AlHF₂ adspecies on the Al termination of Al₃Ti(110) was studied in r2SCAN+rVV10//rev-vdW-DF2 (remark: the same calculation in rev-vdW-DF2 missed its lab check on binding energies), where its ΔG_ads (harmonic approximation, 200 °C, 10 Pa) equals -0.83 eV, its ΔG_ads (harmonic approximation, 300 °C, 10 Pa) equals -0.57 eV and its ΔG_ads (harmonic approximation, 400 °C, 10 Pa) equals -0.31 eV. Mo(CO)₆/Mo(321) was studied in RPBE//rev-vdW-DF2 (remark: the same calculation in rev-vdW-DF2 missed its lab check on binding energies; some starts fell apart, so it may be short-lived), where its ΔG_ads (harmonic approximation, 200 °C, 10 Pa) equals -0.96 eV, its ΔG_ads (harmonic approximation, 300 °C, 10 Pa) equals -0.63 eV and its ΔG_ads (harmonic approximation, 400 °C, 10 Pa) equals -0.30 eV.